DFT results

ordered Mg0.25Cd0.25Zn0.5 [I4/mmm], with the lattice vectors of MgAuZn2 | DFT-LDA | electronic density of states near the Fermi level (within about 0.2 eV) 0.283 states/eV per atom | avg. Fermi velocity vF 11.60 10⁵ m/s
Sn3Pb3Si2 [P3m1] | DFT-LDA | electronic density of states near the Fermi level (within about 0.2 eV) 0.175 states/eV per atom
Cd5Ag [P-6m2], on the lattice of Au5Ag | r2SCAN meta-GGA (remark: doubtful) | electronic density of states near the Fermi level (within about 0.2 eV) 0.235 states/eV per atom
FeB-type hafnium monosilicide | optPBE-vdW | electronic density of states near the Fermi level (within about 0.2 eV) 0.226 states/eV per atom